Simulation summary

Within PBEsol on r²SCAN+rVV10 geometries, anatase TiO<sub>2</sub> co-doped with 1 Sc on Ti and 1 F on O sites per 16 formula units (lowest arrangement found, stress-free, space group Pmm2, the ideal anatase cell's axes a ≤ b) (remark: this method missed its lab check) is found to have an ε<sub>∞</sub> along a of 6.38, a b-axis optical permittivity of 6.63 and an ε<sub>∞</sub> along c of 6.01. the reaction Al(N(CH3)2)2(acac)* → Al(N(CH3)2)2* + acac* on Al-terminated RuAl(100) (acac: acetylacetonate) was studied in rev-vdW-DF2 (remark: this method puts whole depositions too far uphill), where its energy of reaction with all species adsorbed separately equals 0.91 eV. Within r²SCAN+rVV10, a coherently strained Pd monolayer on Ru(0001) (remark: the added element's arrangement is assumed) is found to have an ε<sub>d</sub> (surface-layer Pd, E<sub>F</sub> = 0) of -2.31 eV. Within optB88-vdW//rev-vdW-DF2, TiCl<sub>2</sub> on the Si-terminated C49-TiSi<sub>2</sub>(021) surface (a < c < b) (remark: the same calculation in rev-vdW-DF2 missed its lab check) is found to have an E<sub>form</sub> (ref. Ti(s), HCl(g), H<sub>2</sub>(g)) of -3.90 eV. The reaction PH2(tBu) → PH(tBu)* + H* (opening one of the surface's Si-Si bonds; PH2(tBu) = (tert-butyl)phosphine) on Cl-terminated Si(100)-(2×1), one Cl per surface dimer atom (1.18 nm² cell) was studied in HSE06-D3(BJ)//r²SCAN+rVV10 (remark: not checked against measurements), where its reaction energy with the products still adsorbed, referenced to the separated reactants equals 0.23 eV. AlF<sub>2</sub>I* → AlFI* + F* on Al/Ni-terminated NiAl(110) was studied in rev-vdW-DF2, where its length of the breaking Al-F bond in the transition state equals 3.04 Å, its ν‡ (magnitude of the imaginary frequency, fixed slab) equals 35 cm⁻¹, its net adsorbate charge at the transition state from Bader analysis equals -0.66 e and its zero-point energy correction to the forward activation energy equals -0.01 eV. An ordered monolayer of the carboxylic acid C5H10O2 (R-COOH → RCOO* + ½ H2, R = butyl) on bare (111)-oriented gold surface was studied in BEEF-vdW on rev-vdW-DF2 geometries (remark: not checked against measurements; without the herringbone reconstruction; a small difference, which magnifies errors), where its reaction energy per additional molecule as coverage goes from 3.92 to 4.58 nm⁻² (negative if favourable) equals -0.2 eV and its reaction energy per additional molecule as coverage goes from 4.58 to 5.49 nm⁻² (negative if favourable) equals 1.2 eV. gaseous GaH(OiPr) (name: hydrido(isopropoxo)gallium) was studied in ωB97M-V//ωB97X-D3(BJ), where its proportion of Ga 4p character in the vertically ionised molecular orbital equals 32 %, its proportion of Ga 4s character in the vertically ionised molecular orbital equals 28 %, its proportion of H 1s character in the vertically ionised molecular orbital equals 16 %, its proportion of O 2p character in the vertically ionised molecular orbital equals 14 %, its ionized-orbital character not attributable to occupied free-atom shells (vertical ionization) equals 7 % and its rms radius of the orbital vacated by ionization without geometry relaxation equals 1.8 Å. Within RPBE, a regular Al-O bond near the interface of Al2O3 on As-terminated In0.5Ga0.5As(001) (1.0 Å into the amorphous Al2O3 from interface 1, the upper As-terminated (001) face of In0.5Ga0.5As against Al2O3, total charge 0, reaction: Al-O + H2O → Al-OH + H-O) (remark: one path at one site in one model; the bonds that change differ from those named; not checked against measurements) is found to have an E<sub>TS</sub> relative to neutral site + H<sub>2</sub>O(g) of 2.03 eV and a final-state energy, E<sub>FS</sub>, with the bare neutral site and H<sub>2</sub>O in the gas phase as the energy zero of -0.43 eV. one added water molecule (whole or as two hydroxyls) in amorphous In-Ga-Zn oxide (In:Ga:Zn = 1:1:4) (at a site beside a void where it rests at charge 0 as two hydroxyls, with O bonded to Ga at 1.88 Å, Zn at 2.04 Å, Zn at 2.30 Å, and O bonded to Zn at 1.93 Å, Zn at 1.99 Å) was studied in HSE06 (remark: a learned potential made the glass; not checked against measurements, and a related check on crystals missed; one site in one model), where its ΔE(molecule → 2 OH) equals -0.19 eV. Within r2SCAN, an O atom (bonded to 2 In, 1 Ga and 1 Zn; 2.78 Å from the defect) at interstitial H (charge -1; as a hydroxyl; nearest metals In at 2.7 Å, In at 2.7 Å, In at 3.0 Å, In at 3.3 Å and In at 3.5 Å) in a-InGaZnO (In:Ga:Zn = 3:1:1) (remark: such values missed their lab check; a learned potential made the glass; it may ionize in a larger cell; metals trap two of the electrons, and in HSE06 such forms are almost never as stable as charge +1; the sign means little, as η is near 1) is found to have a C_Q (e²qQ/h) of ¹⁷O of -2.30 MHz and a η<sub>Q</sub> of 0.90. Within RPBE//r²SCAN+rVV10, the reaction HCl(g) → HCl(surface, split or whole) on HCl-adsorbed β-Ga<sub>2</sub>O<sub>3</sub>(010) (rearranged, initially clean, 10.2 molecules/nm²) (1.37 nm² cell) (remark: not checked against measurements; a rebuilt layer, which a real surface needn't reach) is found to have a coverage-averaged reaction energy, 0 → this coverage of -0.78 eV and an incremental reaction energy, averaged from 7.3 per nm² up to this coverage of 0.09 eV.